Calculated properties

* HfNb3O8 (R-3m): DFT (r2SCAN) density of states within about 0.4 eV of the Fermi level 0.551 states/eV per atom
* Al3O4 (Imma), at 6 GPa: DFT-PBE density of states within about 0.4 eV of the Fermi level 0.180 states/eV per atom
* CoZn5O6 (P3m1), +1% biaxial strain in the (0001) plane: DFT-PBE (remark: doubtful) density of states within about 0.4 eV of the Fermi level 0.106 states/eV per atom, spin polarisation near the Fermi level -80.37 %
* CrMoB4 (P-6m2), on the lattice of WMoB4: TPSS density of states within about 0.4 eV of the Fermi level 0.400 states/eV per atom
* Fe3Co2Ni (P2/m, No. 10), +1% biaxial strain in the (100) plane: DFT (LDA) density of states within about 0.4 eV of the Fermi level 0.980 states/eV per atom, spin polarisation near the Fermi level -64.21 %, largest spin moment on one atom 2.727 μB
* TiTaSi4 (P2_1/m, No. 11), +1% biaxial strain in the (001) plane, other dimensions held: DFT (LDA) density of states within about 0.4 eV of the Fermi level 0.412 states/eV per atom, energy relative to the unstrained cell 3.150 meV/atom, mean in-plane stress, positive in tension 3.619 GPa
* Hf3NbO8 (P2/m): DFT-PBE (remark: doubtful) density of states within about 0.4 eV of the Fermi level 0.254 states/eV per atom
* AgCu2Al (Imm2, No. 44), -1.6% uniaxial strain along [001]: DFT-PBEsol density of states within about 0.4 eV of the Fermi level 0.290 states/eV per atom, uniaxial stress, positive in tension -0.972 GPa
* CoNiSi4 (R-3m), +2% uniaxial strain along [11-20]: DFT-PBEsol density of states within about 0.4 eV of the Fermi level 0.211 states/eV per atom, energy relative to the unstrained cell 3.523 meV/atom, uniaxial stress, positive in tension 4.534 GPa
* Ti6AlSiC4 (P-6m2, No. 187), -3% uniaxial strain along [11-20], other dimensions held: DFT-PBE density of states within about 0.4 eV of the Fermi level 0.323 states/eV per atom, energy relative to the unstrained cell 13.36 meV/atom, uniaxial stress, positive in tension -11.64 GPa
* PtCu3Al8 (C222, No. 21), -0.75% biaxial strain in the (001) plane: DFT-PBEsol density of states within about 0.4 eV of the Fermi level 0.357 states/eV per atom, energy relative to the unstrained cell 1.077 meV/atom, mean in-plane stress, positive in tension -1.609 GPa
* Ti8C5 (R-3m, No. 166), +0.5% biaxial strain in the (0001) plane: DFT (r2SCAN) density of states within about 0.4 eV of the Fermi level 0.465 states/eV per atom, energy relative to the unstrained cell 0.834 meV/atom, mean in-plane stress, positive in tension 2.147 GPa
* FeNi2 (Cmmm): DFT (LDA) density of states within about 0.4 eV of the Fermi level 0.885 states/eV per atom, spin polarisation near the Fermi level -61.99 %, largest spin moment on one atom 2.899 μB
* Nb2AsP (Cm, No. 8), +1% uniaxial strain along [001]: DFT-PBEsol density of states within about 0.4 eV of the Fermi level 0.270 states/eV per atom, energy relative to the unstrained cell 1.072 meV/atom, uniaxial stress, positive in tension 2.177 GPa
* HfTa (I4_1/amd, No. 141): DFT-PBEsol density of states within about 0.4 eV of the Fermi level 1.577 states/eV per atom
* MgRh6P4 (P-6m2, No. 187), +2% biaxial strain in the (0001) plane, other dimensions held: DFT-PBEsol density of states within about 0.4 eV of the Fermi level 0.462 states/eV per atom, energy relative to the unstrained cell 16.31 meV/atom, mean in-plane stress, positive in tension 9.410 GPa